formula; system; method; remark; desorption energy of both gaseous products [eV]
AlN(0001) (top-layer Al sites: 75% Al-NH2, 25% Al-NH3); etch step *Al + *NH2 + HF(g) + NH3(g) → *Al-F + NH3(g) + NH3(g) (HF turning NH2 into NH3, with NH3 as the proton's relay), 1.00 nm² cell; r²SCAN+rVV10; "not checked against measurements; includes a rearrangement after desorption; the polar slab has an unscreened field"; -1.89